Simulation summary

| Compound | Symmetry | Case | expt. | Theory | Remark | Electron band mass [mₑ] |
|---|---|---|---|---|---|---|
| Cd3S2Se | #8 | - | - | PW91 | - | 0.10 |
| Hf3ZrO8 | #115 | (001) biaxial strain, ε = +2.4% | - | LDA | - | 0.80 |
| WMo3Te8 | #25 | - | - | GLLB-SC | doubtful | 0.52 |
| SnSiC2 | P3m1 | +2.4% biaxial strain in the (0001) plane, other dimensions held | - | PBE | - | 0.39 |
| Al3GaSb2As2 | #35 | (001)-plane biaxial strain: +3.6%, cell clamped out of plane | - | PBE | doubtful | 0.04 |
| LaTe2I2 | - | atomically thin sheet | - | r²SCAN | doubtful | 2.27 |
| Mg3PbF8 | #221 | - | - | PBEsol+D3 | - | 0.74 |
| aluminum niobate | #115 | - | - | LDA | doubtful | 0.71 |
| Ba2TiSnO6 | #123 | +2% [001] uniaxial strain, lateral dimensions fixed | - | r²SCAN+rVV10 | - | 0.39 |
| MgSb2TiS6 | R3 | - | - | AM05 | - | 1.22 |
| WMoS2Se2 | #156 | ε_[11-20] = -1%, uniaxial | - | PBE+D3(BJ) | doubtful | 0.51 |
| Zr3Si3N8 | Pm | - | - | PBE | - | 0.86 |
| InGa3N4 | #38 | - | - | GLLB-SC | - | 0.12 |
| Ga2Al2SiO8 | #8 | - | - | r²SCAN | - | 0.38 |
| cadmium chromate | #141 | - | - | LAK | - | 5.78 |
| beta-magnesium pyrophosphate | - | (001) biaxial strain, ε = +0.8% | - | PBEsol | - | 0.46 |
| potassium triselenide | #36 | - | - | LDA | - | 0.59 |
| SnSi3C4 | P-43m | - | - | GFN1-xTB (tight binding) | - | 0.52 |
| titanium dioxide-II | - | ε_[001] = +1.6%, uniaxial | unstrained TiO2 (anatase, I41/amd): electron mass = 1 m_e (smallest effective mass, slightly oxygen-deficient) | WC | doubtful | 1.85 |
| Ba3Ti2O7 | #42 | - | - | PBE | - | 0.84 |
| YSc2Ga2N5 | #44 | ε_[001] = -0.8%, uniaxial | - | r²SCAN | - | 0.36 |
| Mg3Ag2Se4 | #215 | - | - | PBEsol | - | 0.08 |
| Ba2ZrSnO6 | #123 | (001)-plane biaxial strain: +2.4%, cell clamped out of plane | - | r²SCAN | - | 0.31 |
| SiGe3O8 | Immm | - | - | GLLB-SC | - | 0.31 |
| AlBN2 | #26 | ε_[100] = +3%, uniaxial | - | PBEsol | doubtful | 0.54 |
| Li5Cl4Br | #139 | - | - | PBE+D3(BJ) | - | 0.45 |
| CdHgI4 | #115 | - | - | PBE+D3(BJ) | - | 0.23 |
| GeSi5N8 | #82 | - | - | GFN1-xTB (tight binding) | - | 0.93 |
| TaVO5 | #11 | ε_[100] = -1%, uniaxial | - | PBEsol | doubtful | 4.67 |
| Li2HfMoO6 | C2 | - | - | PW91 | - | 4.15 |
| Sb2SSeI2 | #11 | ε_[001] = -0.8%, uniaxial | - | PBE+D3(BJ) | - | 0.35 |
| ScLuAl2S6 | P21/c | - | - | rVV10 | - | 1.36 |